Task: estimate the r²SCAN+rVV10 result for Si0.5Ge0.5(100)-(2×1), with one H on each dimer atom, after adsorbing 3.3 HCl per nm² (in-plane supercell area: 1.23 nm2) (remark: a rebuilt layer, which a real surface needn't reach; from a provisional projection; one random arrangement of the alloy).
Answer: mean ICOHP of the intact back bonds to Ge, Si before the modification (surface Ge bonded to 1 H of the added atoms) -5.26 eV and mean ICOHP of the intact back bonds to Ge, Si after the modification (surface Ge bonded to 1 H of the added atoms) -5.41 eV